First-principles data

crystal	functional	remark	result
bilayer CrO2F2	r²SCAN+rVV10	-	work of adhesion (Wad) 0.255 J/m²; shear stiffness per unit area 39.9 GPa/nm; interlayer gap between outermost atomic planes 1.207 angstrom
K (110) deposited on Sr-terminated SrHfO3 (010) (orthorhombic perovskite type)	r²SCAN+rVV10	this method failed a lab check: a work of adhesion's change between two substrates	separation work 0.37 J/m²; interfacial work of adhesion (bounded above by 2γ of the metal) 0.26 J/m²; equilibrium contact angle 0 deg
orthorhombic Y3GaO6 (110)/α-Mg3Sb2 (10-11) stack	r²SCAN+rVV10	-	ideal work of separation (W_sep) 1.09 J/m²; shortest interfacial contact distance 2.01 angstrom; dipole-induced potential shift at the interface -1.57 eV
tetragonal Ga2Te5 (101)/orthorhombic BaCu2Se2 (100) stack	r²SCAN+rVV10	-	ideal work of separation (W_sep) 0.79 J/m²; shortest interfacial contact distance 2.48 angstrom; dipole-induced potential shift at the interface -0.38 eV
orthorhombic CaTiO3 (010)/tetragonal Na2HgO2 (001) stack	r²SCAN+rVV10	-	ideal work of separation (W_sep) 0.75 J/m²; shortest interfacial contact distance 1.86 angstrom; dipole-induced potential shift at the interface 2.11 eV
P21212 Pd7Se4(110) on I4/m Ba2CaWO6(101)	r²SCAN+rVV10	this method failed a lab check: work of separation	ideal work of separation (W_sep) 0.92 J/m²
tetragonal Hf3Te2 (001)/tetragonal HfO2 (001) stack	r²SCAN+rVV10	this method failed a lab check: work of separation	ideal work of separation (W_sep) 0.52 J/m²
monoclinic Ta2Te3 (20-1)/orthorhombic Cu2GeTe3 (010) stack	r²SCAN+rVV10	-	ideal work of separation (W_sep) 0.24 J/m²; shortest interfacial contact distance 2.83 angstrom; CPD 0.18 eV
cubic LuMg (111)/tetragonal Ti5Si4 (100) stack	r²SCAN+rVV10	-	ideal work of separation (W_sep) 3.00 J/m²; shortest interfacial contact distance 2.61 angstrom; CPD -0.87 eV
hexagonal AlN (10-10)/trigonal CaZn2P2 (10-11) stack	r²SCAN+rVV10	-	ideal work of separation (W_sep) 1.17 J/m²; shortest interfacial contact distance 1.99 angstrom; dipole-induced potential shift at the interface 0.32 eV
Au (001) deposited on YOF (0001) (rhombohedral oxyfluoride type)	r²SCAN+rVV10	this method failed a lab check: a work of adhesion's change between two substrates	separation work 0.46 J/m²; interfacial work of adhesion (bounded above by 2γ of the metal) 0.46 J/m²; equilibrium contact angle 132 deg
P63/mmc Ti(10-11) on R-3m MgB9N(0001)	r²SCAN+rVV10	this method failed a lab check: work of separation	ideal work of separation (W_sep) 4.20 J/m²